Calculated properties

[PET-OMAD-S (machine-learned potential)] In2Sb5 in R-3m: bulk modulus K = 51 GPa